Q: What does r²SCAN give for intermetallic Ti$_{4}$MoBi$_{2}$ (I4/mcm)?
A: The shear modulus μ is 41.1 GPa, the elastic modulus (E) is 105 GPa, the Poisson's ratio σ is 0.28, the density is 8.01 g/cm³, the bulk modulus −V(∂P/∂V) is 79.2 GPa and the universal anisotropy factor A$_{U}$ is 0.16.